monoclinic TlTh$_{2}$P$_{3}$O$_{12}$ [#15] by r²SCAN -> volume 14 Å³ per atom
tetragonal Sn$_{2}$AgCa [#123] by r²SCAN -> nearest neighbours (Ag–Sn) 3.23 Å, nearest neighbours (Ca–Sn) 3.23 Å